HSE06 hybrid DFT gives Sc substituting for Hf paired with Cu at an interstitial site (Sc_{Hf}–Cu_{i}) in monoclinic hafnium oxide (charge -1, spin 1/2, about C1 symmetry, nucleus: Hf with 7 O at 2.09 to 2.30 Å and 1 Cu at 2.58 Å, 2.58 Å from the atom with the most spin) (remark: hardly checked against measurements for such a metal; this charge is never the stable one; the orbital term is left out, and may be large; the isotropic part lacks core polarization) an A_iso(¹⁷⁷Hf) of 29.3 MHz and a ¹⁷⁷Hf anisotropic hyperfine parameter b (A∥ = a + 2b) of 8.52 MHz.